| formula | symmetry | system | method | result |
|---|---|---|---|---|
| Ta2AlTiC4 | P2/m, #10 | - | PBEsol+DMFT | max. long-lived d moment (PM state) 0.000 μ_B; highest instantaneous on-site magnetic moment of the d electrons 1.488 μ_B; quasiparticle mass renormalization 1.022 |
| Ta4CoSi | I422 | - | PBEsol+DMFT | max. long-lived d moment (PM state) 0.142 μ_B; highest instantaneous on-site magnetic moment of the d electrons 1.468 μ_B; quasiparticle mass renormalization 1.068 |
| PdO2 | P6_3mc, #186 | - | PBEsol+DMFT | max. long-lived d moment (PM state) 0.012 μ_B; highest instantaneous on-site magnetic moment of the d electrons 1.116 μ_B |
| WMoRh2 | P4/mmm | - | PBEsol+DMFT | max. long-lived d moment (PM state) 0.054 μ_B; highest instantaneous on-site magnetic moment of the d electrons 1.777 μ_B; quasiparticle mass renormalization 1.093 |
| TiAlSb | P4/nmm | - | PBEsol+DMFT | max. long-lived d moment (PM state) 0.310 μ_B; highest instantaneous on-site magnetic moment of the d electrons 1.680 μ_B; quasiparticle mass renormalization 1.248 |
| Hf4RhZn | P4/mmm | - | PBEsol+DMFT | max. long-lived d moment (PM state) 0.064 μ_B; highest instantaneous on-site magnetic moment of the d electrons 1.219 μ_B; quasiparticle mass renormalization 1.023 |
| CdTi2 | I4/mmm, #139 | constrained to the Ti2Zn lattice | PBEsol+DMFT | max. long-lived d moment (PM state) 0.146 μ_B; highest instantaneous on-site magnetic moment of the d electrons 1.696 μ_B; quasiparticle mass renormalization 1.179 |
| Al5NiRu4 | P4/mmm, #123 | - | PBEsol+DMFT | max. long-lived d moment (PM state) 0.137 μ_B; highest instantaneous on-site magnetic moment of the d electrons 1.401 μ_B; quasiparticle mass renormalization 1.194 |
| CoMnCrSi | F-43m, #216 | - | PBEsol+DMFT | max. long-lived d moment (PM state) 2.338 μ_B; highest instantaneous on-site magnetic moment of the d electrons 2.791 μ_B |
| Mn4Ru2Al3Ga3 | I4/mmm | - | PBEsol+DMFT | max. long-lived d moment (PM state) 2.736 μ_B; highest instantaneous on-site magnetic moment of the d electrons 3.080 μ_B |
| Zr2Fe2Al | Immm | - | PBEsol+DMFT | max. long-lived d moment (PM state) 0.345 μ_B; highest instantaneous on-site magnetic moment of the d electrons 1.808 μ_B; quasiparticle mass renormalization 1.297 |
| SnRhHfLi | F-43m, #216 | - | PBEsol+DMFT | max. long-lived d moment (PM state) 0.035 μ_B; highest instantaneous on-site magnetic moment of the d electrons 1.185 μ_B |
| FeCN2 | P-6m2, #187 | - | PBEsol+DMFT | max. long-lived d moment (PM state) 3.692 μ_B; highest instantaneous on-site magnetic moment of the d electrons 3.740 μ_B |
| SnNi8 | I4/mmm, #139 | - | PBEsol+DMFT | max. long-lived d moment (PM state) 0.242 μ_B; highest instantaneous on-site magnetic moment of the d electrons 1.024 μ_B; quasiparticle mass renormalization 2.001 |
| Mn2Fe2HfZrSi4 | C222 | +1.8% shear strain between [010] and [001] | PBEsol+DMFT | max. long-lived d moment (PM state) 2.517 μ_B; highest instantaneous on-site magnetic moment of the d electrons 2.911 μ_B |
| CoAgB | P4/nmm, #129 | - | PBEsol+DMFT | max. long-lived d moment (PM state) 0.099 μ_B; highest instantaneous on-site magnetic moment of the d electrons 1.394 μ_B; quasiparticle mass renormalization 1.243 |